MnAsO2At (P21/m) | r2SCAN | field gradient Vzz (Mn) -4.35 ×10²¹ V/m² | field gradient's asymmetry (Mn) 0.19 | quadrupole coupling size (Mn) 34.7 MHz | highest NQR line (Mn) 10.3 MHz | field gradient Vzz (As) -22.9 ×10²¹ V/m² | field gradient's asymmetry (As) 0.77
Sr₃Co₂RuO₉ (#1) | r2SCAN+U | field gradient Vzz (Ru) 0.98 ×10²¹ V/m² | field gradient's asymmetry (Ru) 0.43 | quadrupole coupling size (Ru) 10.9 MHz | highest NQR line (Ru) 3.16 MHz
La₂IrZn (#11) | r2SCAN | field gradient Vzz (Zn) 6.14 ×10²¹ V/m² | field gradient's asymmetry (Zn) 0.02 | quadrupole coupling size (Zn) 18.1 MHz | highest NQR line (Zn) 5.43 MHz
NbRh₂Au (#123) | r2SCAN | field gradient Vzz (Nb) -1.23 ×10²¹ V/m² | field gradient's asymmetry (Nb) 0.00 | quadrupole coupling size (Nb) 9.52 MHz | highest NQR line (Nb) 1.59 MHz | field gradient Vzz (Rh) -5.29 ×10²¹ V/m² | field gradient's asymmetry (Rh) 0.46
Na₂AsI₅ (#8) | r2SCAN+rVV10 | field gradient Vzz (Na) 0.74 ×10²¹ V/m² | field gradient's asymmetry (Na) 0.27 | quadrupole coupling size (Na) 1.85 MHz | highest NQR line (Na) 0.938 MHz | field gradient Vzz (As) 3.56 ×10²¹ V/m² | field gradient's asymmetry (As) 0.29
BaCaHfSnO6 (F-43m) | r2SCAN | field gradient Vzz (Ba) 0.00 ×10²¹ V/m² | field gradient Vzz (Ca) 0.00 ×10²¹ V/m² | field gradient Vzz (Hf) 0.00 ×10²¹ V/m² | field gradient Vzz (Sn) 0.00 ×10²¹ V/m² | field gradient Vzz (O) 3.98 ×10²¹ V/m² | field gradient's asymmetry (O) 0.69
Ti₅Te (#189) | r2SCAN | field gradient Vzz (Te) -7.68 ×10²¹ V/m² | field gradient's asymmetry (Te) 0.00
C₉H₁₆Cl₂NO₈Pr (#2) | r2SCAN+rVV10 | field gradient Vzz (N) -2.04 ×10²¹ V/m² | field gradient's asymmetry (N) 0.21 | quadrupole coupling size (N) 1.01 MHz | highest NQR line (N) 0.810 MHz